monoclinic Ag5Mg2Li5 (C2/m) / r2SCAN / mean Li Bader volume: 3.7 Å³ / mean Mg Bader volume: 9.5 Å³ / mean Ag Bader volume: 32.9 Å³